First-principles data

[r2SCAN] Mn8TlO13 in R-3: maximum local spin moment = 3.880 μB
[r2SCAN] Bi2Mn4O9 in Pbam: maximum local spin moment = 4.050 μB
[HSE06] Mn3TeO6 in R-3 (remark: not the ground state): maximum local spin moment = 4.588 μB
[PBE+U] Ba3PtCrO6 in C2/c: maximum local spin moment = 3.670 μB